{"compound": "Hf2Se3Te", "space_group": "P2/m", "system": "neutral Te-on-Se antisite (site 3 of 3), 24-atom cell", "method": "TM", "calculated energy gap between occupied and unoccupied states [eV]": 0.000}
{"compound": "orthorhombic La₄PtSeTe₂", "space_group": "Imma", "method": "DFT-HSE06", "N(E) within ~0.4 eV of E_F [states/eV per atom]": 0.548}
{"compound": "Ta3TiC3Si", "space_group": "Cm", "system": "neutral H interstitial, 24-atom cell", "method": "DFT-PBEsol", "largest atomic shift in the host crystal [angstrom]": 0.323}
{"compound": "Cs2TlVSe4", "space_group": "I-42m", "system": "(100) surface, 12.7 Å film", "method": "DFT-PBEsol", "CBM depth below vacuum [eV]": 3.9}
{"compound": "orthorhombic VWGeSi₃", "space_group": "Amm2", "method": "r2SCAN-L", "N(E) within ~0.4 eV of E_F [states/eV per atom]": 0.329}
{"compound": "monoclinic TaSnS₄", "space_group": "C2/m", "system": "two-dimensional structure, 5 layers thick", "method": "HSE12", "calculated band-gap energy [eV]": 0.0}
{"compound": "Sn4Hg2SeS2Te3", "space_group": "Pm", "method": "PET-MAD-S 1.6 (machine-learned potential)", "S-wave velocity of the polycrystalline material [km s⁻¹]": 1.376, "θ_D from the mean sound velocity [K]": 147.1}
{"compound": "monoclinic Sn₃O₄", "space_group": "P2₁/c", "system": "Te incorporated on the Sn sublattice (TeSn) (3-fold site), substituted fraction x = 1/12", "method": "TM", "remark": "doubtful: it includes the strain energy of another functional's geometry", "substitution energy [eV]": 2.7}
{"compound": "monoclinic ordered W₀.₅Mo₀.₅Pt", "space_group": "Pm", "system": "Re incorporated on the Mo sublattice (ReMo) (next to 2 Mo, 8 Pt and 2 W), substituted fraction x = 1/8", "method": "DFT-PBEsol", "N(E) within ~0.4 eV of E_F [states/eV per atom]": 0.755}
{"compound": "tetragonal K₂CaCdSb₂", "space_group": "P4̄m2", "system": "Zn incorporated on the Cd sublattice (ZnCd), substituted fraction x = 1/4", "method": "vdW-DF-cx", "remark": "doubtful: it includes the strain energy of another functional's geometry", "substitution energy [eV]": 0.4}
{"compound": "orthorhombic CuGeO₃", "system": "Br incorporated on the O sublattice (BrO) (3-fold site), substituted fraction x = 1/18", "method": "r2SCAN+rVV10", "remark": "not the ground state", "total spin magnetic moment of the cell [μ_B]": 5, "maximum site-projected spin moment [μ_B]": 0.710}
{"compound": "tetragonal Ba₂Sr₄Bi₃O₂", "space_group": "I4/mmm", "method": "DFT-HSE06", "remark": "doubtful: it includes the strain energy of another functional's geometry", "ΔH_f [eV atom⁻¹]": -1.6}
{"compound": "Cu3PSe4", "space_group": "Pmn21", "system": "Ni substituting for P, 1 in 4", "method": "DFT-HSE06", "remark": "doubtful: a missing or small moment may come from starting with too little spin, or none", "calculated energy gap between occupied and unoccupied states [eV]": 0.000}
{"compound": "rhombohedral Y₈AsP₃Te₄", "space_group": "R3̄m", "system": "Lu incorporated on the Y sublattice (LuY) (next to 1 As, 2 P and 3 Te), substituted fraction x = 1/16", "method": "HSE12s", "N(E) within ~0.4 eV of E_F [states/eV per atom]": 0.316}
{"compound": "tetragonal Ti₄FePd₃(110) surface", "space_group": "P4/mmm", "system": "10.0 Å thick film", "method": "DFT-r2SCAN", "calculated band-gap energy [eV]": 0.0}
{"compound": "orthorhombic RbAuSe", "space_group": "Cmcm", "system": "Hg incorporated on the Au sublattice (HgAu), substituted fraction x = 1/8", "method": "r2SCAN+rVV10", "total spin magnetic moment of the cell [μ_B]": 1, "maximum site-projected spin moment [μ_B]": 0.213}